Computed values

trigonal BeSe<sub>7</sub>TeZn<sub>7</sub> in P3m1, no. 156 / the study of doping limits (r2SCAN, against HSE06's band edges) / E<sub>C</sub> − E<sub>F</sub> at the n-type doping limit 0.43 eV
orthorhombic Cd<sub>2</sub>Se<sub>3</sub>Zn in Cmc2<sub>1</sub>, no. 36 / the study of doping limits (r2SCAN, against HSE06's band edges) / E<sub>C</sub> − E<sub>F</sub> at the n-type doping limit -0.71 eV / p-type pinning level E<sub>pin</sub> − E<sub>VBM</sub> -0.34 eV
AgCu2PSe4 in I-42m / the study of doping limits (r2SCAN, against HSE06's band edges) / E<sub>C</sub> − E<sub>F</sub> at the n-type doping limit 0.81 eV / p-type pinning level E<sub>pin</sub> − E<sub>VBM</sub> -0.75 eV / minimum of the electron and hole doping limits -0.75 eV
rhombohedral As<sub>4</sub>Cs<sub>8</sub>Ge<sub>12</sub>Li<sub>3</sub>Na in R3, no. 146 / the study of doping limits (r2SCAN, against HSE06's band edges) / E<sub>C</sub> − E<sub>F</sub> at the n-type doping limit 0.71 eV
alpha-As<sub>2</sub>BaZn<sub>2</sub> / the study of doping limits (r2SCAN+rVV10, against HSE06's band edges) / E<sub>C</sub> − E<sub>F</sub> at the n-type doping limit -0.05 eV / p-type pinning level E<sub>pin</sub> − E<sub>VBM</sub> -0.96 eV
pyrochlore Y2Ti2O7 in Fd-3m / the study of doping limits (r2SCAN, against HSE06's band edges) / E<sub>C</sub> − E<sub>F</sub> at the n-type doping limit 0.43 eV / p-type pinning level E<sub>pin</sub> − E<sub>VBM</sub> 1.56 eV
SrLaInSeS3 in Pmc21 / the study of doping limits (r2SCAN+rVV10, against HSE06's band edges) / E<sub>C</sub> − E<sub>F</sub> at the n-type doping limit 0.20 eV / p-type pinning level E<sub>pin</sub> − E<sub>VBM</sub> 0.98 eV / minimum of the electron and hole doping limits 0.20 eV
trigonal GeO<sub>6</sub>Sn<sub>2</sub> in P321, no. 150 / the study of doping limits (r2SCAN+rVV10, against HSE06's band edges) / E<sub>C</sub> − E<sub>F</sub> at the n-type doping limit -2.03 eV / p-type pinning level E<sub>pin</sub> − E<sub>VBM</sub> 1.33 eV
monoclinic AgAl<sub>2</sub>AuO<sub>4</sub> in P2/m, no. 10 / the study of doping limits (r2SCAN, against HSE06's band edges) / E<sub>C</sub> − E<sub>F</sub> at the n-type doping limit 1.09 eV
orthorhombic CdO<sub>6</sub>Sn<sub>2</sub>Zn in Ibca, no. 73 / the study of doping limits (r2SCAN, against HSE06's band edges) / E<sub>C</sub> − E<sub>F</sub> at the n-type doping limit -1.12 eV / p-type pinning level E<sub>pin</sub> − E<sub>VBM</sub> 1.63 eV
tetragonal O<sub>4</sub>Sn<sub>2</sub>Ti in P4<sub>2</sub>/mbc, no. 135 / the study of doping limits (r2SCAN, against HSE06's band edges) / E<sub>C</sub> − E<sub>F</sub> at the n-type doping limit 0.30 eV
GeSi7 in I-42m / the study of doping limits (r2SCAN, against HSE06's band edges) / E<sub>C</sub> − E<sub>F</sub> at the n-type doping limit -1.32 eV / p-type pinning level E<sub>pin</sub> − E<sub>VBM</sub> -1.40 eV
Al2SbAs in I-42d / the study of doping limits (r2SCAN, against HSE06's band edges) / E<sub>C</sub> − E<sub>F</sub> at the n-type doping limit -0.32 eV / p-type pinning level E<sub>pin</sub> − E<sub>VBM</sub> -0.41 eV
monoclinic NbO<sub>5</sub>Ta in P2<sub>1</sub>/m, no. 11 / the study of doping limits (r2SCAN, against HSE06's band edges) / E<sub>C</sub> − E<sub>F</sub> at the n-type doping limit 0.12 eV
10H-SiC in P3m1 / the study of doping limits (r2SCAN, against HSE06's band edges) / E<sub>C</sub> − E<sub>F</sub> at the n-type doping limit -1.56 eV / p-type pinning level E<sub>pin</sub> − E<sub>VBM</sub> -0.66 eV / minimum of the electron and hole doping limits -1.56 eV
tetragonal K<sub>4</sub>S<sub>4</sub>Sn in P-42<sub>1</sub>c, no. 114 / the study of doping limits (r2SCAN+rVV10, against HSE06's band edges) / E<sub>C</sub> − E<sub>F</sub> at the n-type doping limit 0.41 eV
triclinic AgAlO<sub>8</sub>Si<sub>3</sub> in P-1, no. 2 / the study of doping limits (r2SCAN, against HSE06's band edges) / E<sub>C</sub> − E<sub>F</sub> at the n-type doping limit 2.32 eV
rhombohedral O<sub>12</sub>WY<sub>6</sub> in R-3, no. 148 / the study of doping limits (r2SCAN, against HSE06's band edges) / E<sub>C</sub> − E<sub>F</sub> at the n-type doping limit 0.60 eV / p-type pinning level E<sub>pin</sub> − E<sub>VBM</sub> 1.24 eV
tetragonal Cd<sub>2</sub>OS in I-42d, no. 122 / the study of doping limits (r2SCAN, against HSE06's band edges) / E<sub>C</sub> − E<sub>F</sub> at the n-type doping limit -1.93 eV / p-type pinning level E<sub>pin</sub> − E<sub>VBM</sub> 0.63 eV
SnSi9 in P2/c / the study of doping limits (r2SCAN+rVV10, against HSE06's band edges) / E<sub>C</sub> − E<sub>F</sub> at the n-type doping limit -0.94 eV / p-type pinning level E<sub>pin</sub> − E<sub>VBM</sub> -1.33 eV
orthorhombic CaCu<sub>2</sub>O<sub>4</sub>Zr in Pbcm, no. 57 / the study of doping limits (r2SCAN, against HSE06's band edges) / E<sub>C</sub> − E<sub>F</sub> at the n-type doping limit 1.95 eV
trigonal Cl<sub>36</sub>Cs<sub>12</sub>Mg<sub>11</sub>Os in P-31m, no. 162 / the study of doping limits (r2SCAN+rVV10, against HSE06's band edges) / E<sub>C</sub> − E<sub>F</sub> at the n-type doping limit 4.18 eV
monoclinic Ca<sub>3</sub>Ga<sub>2</sub>P<sub>4</sub> in C2/c, no. 15 / the study of doping limits (r2SCAN, against HSE06's band edges) / E<sub>C</sub> − E<sub>F</sub> at the n-type doping limit 0.28 eV / p-type pinning level E<sub>pin</sub> − E<sub>VBM</sub> -0.37 eV
monoclinic Al<sub>3</sub>GaN<sub>4</sub> in Cm, no. 8 / the study of doping limits (r2SCAN, against HSE06's band edges) / E<sub>C</sub> − E<sub>F</sub> at the n-type doping limit -0.04 eV / p-type pinning level E<sub>pin</sub> − E<sub>VBM</sub> 0.40 eV
rhombohedral K<sub>3</sub>NaO<sub>6</sub>Sn<sub>4</sub> in R3, no. 146 / the study of doping limits (r2SCAN+rVV10, against HSE06's band edges) / E<sub>C</sub> − E<sub>F</sub> at the n-type doping limit 0.57 eV
triclinic In<sub>2</sub>O<sub>5</sub>Si in P-1, no. 2 / the study of doping limits (r2SCAN, against HSE06's band edges) / E<sub>C</sub> − E<sub>F</sub> at the n-type doping limit -0.85 eV / p-type pinning level E<sub>pin</sub> − E<sub>VBM</sub> 1.26 eV
tetragonal BeP<sub>2</sub>Sn in I-42d, no. 122 / the study of doping limits (r2SCAN, against HSE06's band edges) / E<sub>C</sub> − E<sub>F</sub> at the n-type doping limit -0.02 eV / p-type pinning level E<sub>pin</sub> − E<sub>VBM</sub> -0.08 eV / minimum of the electron and hole doping limits -0.08 eV
hexagonal BaCaTe<sub>2</sub> in P6<sub>3</sub>/mmc, no. 194 / the study of doping limits (r2SCAN+rVV10, against HSE06's band edges) / E<sub>C</sub> − E<sub>F</sub> at the n-type doping limit -1.13 eV / p-type pinning level E<sub>pin</sub> − E<sub>VBM</sub> -0.62 eV
clinopyroxene O<sub>3</sub>SiZn in C2/c, no. 15 / the study of doping limits (r2SCAN, against HSE06's band edges) / E<sub>C</sub> − E<sub>F</sub> at the n-type doping limit 0.71 eV
hexagonal Na<sub>6</sub>S<sub>5</sub>Se in P-62m, no. 189 / the study of doping limits (r2SCAN+rVV10, against HSE06's band edges) / E<sub>C</sub> − E<sub>F</sub> at the n-type doping limit 0.48 eV / p-type pinning level E<sub>pin</sub> − E<sub>VBM</sub> -0.56 eV
SrCaTi2O6 in Pmc21 / the study of doping limits (r2SCAN, against HSE06's band edges) / E<sub>C</sub> − E<sub>F</sub> at the n-type doping limit -0.91 eV
NbNCl2 in C2/m / the study of doping limits (r2SCAN+rVV10, against HSE06's band edges) / E<sub>C</sub> − E<sub>F</sub> at the n-type doping limit -0.36 eV